Within GGA-PBEsol, Ca4Bi4O8IBr3 [Cm] is found to have a heat of formation of -2.02 eV/atom.